When the (101) surface plane of W₅Ge₃ [I4/mcm] is calculated with r2SCAN meta-GGA, the vacuum work function is 4.6 eV.

We ran r2SCAN meta-GGA on the (221) surface plane of Ru₂MoAl [Fm-3m] and found that its vacuum work function is 4.5 eV.

When the (01-12) surface plane of silver subfluoride (Ag₂F) is calculated with r²SCAN+rVV10, the vacuum work function is 5.0 eV.

We ran r²SCAN+rVV10 on the (210) surface plane of ScNiZn [Pnma] (ISPIN = 1) and found that its vacuum work function is 4.0 eV.

When the (001) surface plane of Cr₄Al [I4/m] is calculated with r2SCAN meta-GGA, the vacuum work function is 3.9 eV.

When the (010) surface plane of SrMg₂Pd [Cmcm] is calculated with r2SCAN meta-GGA, the vacuum work function is 2.5 eV.

When the (112) surface of WFeB [Pnma] is calculated with r2SCAN meta-GGA, the vacuum work function is 4.7 eV.

We ran r²SCAN+rVV10 on the (201) surface plane of Zr₂TaGe₂ [P4/mbm] and found that its vacuum work function is 4.3 eV.

We ran r2SCAN meta-GGA on the (111) surface plane of LaNiCuSn₂ [P4/nmm] (ISPIN = 1) and found that its vacuum work function is 3.9 eV.

When the (211) surface plane of Pr₂ErSi₂ [P4/mbm] is calculated with r2SCAN meta-GGA, the vacuum work function is 3.2 eV.

We ran r2SCAN meta-GGA on the (100) surface plane of SrPtIn₄ [Cmcm] and found that its vacuum work function is 3.9 eV.

When the (10-10) surface plane of Zr₅CuPb₃ [P6₃/mcm] is calculated with r2SCAN meta-GGA, the vacuum work function is 4.3 eV.

When the (30-31) surface of ZrTi2 [P6/mmm] is calculated with DFT-LDA, the vacuum work function is 3.5 eV.

When the (11-21) surface of CaNi3Al2 [P6/mmm] (no spin) is calculated with r²SCAN+rVV10, the vacuum work function is 4.1 eV.

When the (12-1) surface plane of W₁₁Al₄ [P-1] is calculated with r2SCAN meta-GGA, the vacuum work function is 4.9 eV.

When the (10-12) surface of Sc2SbTe [P63/mmc] is calculated with r2SCAN meta-GGA, the vacuum work function is 3.0 eV.